r2SCAN meta-GGA gives SrPt6Ga4 [P-6m2] a volume per atom of 17 A^3/atom.